Simulation summary

[DFT-PBEsol] indium(III) phosphide, carbon atom occupying an indium lattice site, q = -1, with off-site relaxation of the carbon atom (remark: rough, as its electronic state depends on the k-points; the force constants are rough): smallest eigenvalue of the on-site force-constant matrix of C = 2.9 eV/Å², on-site force constant of C along the intermediate principal axis = 20.5 eV/Å², largest eigenvalue of the on-site force-constant matrix of C = 20.5 eV/Å²
[DFT-r2SCAN] wurtzite InN (space group P63mc), C on N's site, neutral, 1 unpaired electron (remark: rough, as its electronic state depends on the k-points; sensitive to a small gap between the defect's levels): smallest eigenvalue of the on-site force-constant matrix of C = 10.0 eV/Å², on-site force constant of C along the intermediate principal axis = 12.4 eV/Å², largest eigenvalue of the on-site force-constant matrix of C = 13.9 eV/Å²